{"formula": "Ba₂BiNbO₆", "sg": "C2/m", "case": "(010) facet, 6.0 Å film", "xc": "r²SCAN", "electron affinity [eV]": 2.08}
{"formula": "CaMg₂Y₃", "sg": "P4/mmm", "case": "substitutional Cd impurity at the Mg site, 1 in 8", "xc": "SG4", "density of states within about 0.4 eV of the Fermi level [states/eV per atom]": 1.157}
{"formula": "kullerudite (NiSe₂)", "case": "(100) facet, 9.7 Å film", "xc": "LDA", "density of states within about 0.2 eV of the Fermi level [states/eV per atom]": 0.804}
{"formula": "VP₄", "sg": "C2/m", "case": "(001) facet, 14.6 Å film", "xc": "PBEsol+DMFT", "largest lasting moment of a d shell in the paramagnet [μB]": 0.521, "largest instantaneous moment of a d shell [μB]": 1.904, "mass enhancement of the quasiparticles": 1.307}
{"formula": "wurtzite-stannite Cu₂CdSnS₄", "case": "substitutional P impurity at the S site (site 2 of 3), 6.25% P", "xc": "HSE06", "calculated widest gap near the Fermi level [eV]": 1.020, "calculated gap between filled and empty levels [eV]": 0.000, "lab value": "undoped Cu2CdSnS4 (stannite, I-42m): band gap 1.29 eV (direct)"}
{"formula": "LuInO₃", "sg": "Pnma", "case": "substitutional Al impurity at the In site, 1 in 8", "xc": "HSE12+SOC", "calculated widest gap near the Fermi level [eV]": 4.835, "calculated gap between filled and empty levels [eV]": 4.835}
{"formula": "HfSnTe₄", "sg": "Cmc2₁", "case": "substitutional Bi impurity at the Te site (site 4 of 4), 1 in 24", "xc": "rVV10", "substitution energy [eV]": 0.72}
{"formula": "TiNbNi₂Zn₂", "sg": "P3̄m1", "case": "(101̄0) facet, 14.7 Å film", "xc": "N12", "density of states within about 0.2 eV of the Fermi level [states/eV per atom]": 0.762}
{"formula": "Zr₃GeO₈", "sg": "I4̄2m", "case": "substitutional Rh impurity at the Zr site (8-fold site), 1 in 6", "xc": "MACE-MPA-0 (machine-learned potential)", "substitution energy [eV]": 10.39}
{"formula": "ordered Hf₀.₅Zr₀.₅STe", "case": "two-dimensional crystal", "xc": "HSE06", "calculated gap between filled and empty levels [eV]": 0.176}
{"formula": "Na₅HClF₃", "sg": "Cm", "xc": "PBEsol", "energy of mixing from Na5HF4 and Na5HCl4 in the C2/m structure [meV/atom]": 37.76}
{"formula": "RhNbSe₂Te₂", "sg": "Pm", "case": "substitutional S impurity at the Se site (next to 2 Nb and 1 Rh), 1 in 8", "xc": "LDA", "density of states within about 0.4 eV of the Fermi level [states/eV per atom]": 0.302}